Calculated properties

Crystal	Symmetry	System	Method	Remark	Calculated band gap [eV]
InGa5AlSb7	R3m, No. 160	-	HSE12s	-	0.67
Mn2RhB2	Cmmm	+1.5% shear strain between [010] and [001]	DFT (LDA)	-	0.00
Zr3TiS8	R-3m, No. 166	-	hybrid DFT (HSE06)	-	0.84
Sr2MnSeO6	I4/m, No. 87	-	hybrid DFT (HSE06)	not the ground state	0.00